Simulation summary

According to DFT-r2SCAN, Nb2Rh6B [P4/mmm] has an average volume per atom of 13.9 A^3/atom.
According to DFT-r2SCAN, monoclinic Sr2MnMoO6 has a mass per unit volume of 5.53 g/cm3, an E_hull (compound itself excluded from the hull) of -3 meV/atom and a cohesive energy of 5.63 eV/atom. In experiments on Sr2MnMoO6 ((NH4)3FeF6 type, Fm-3m), the density is 5.516 g/cm³ (X-ray density).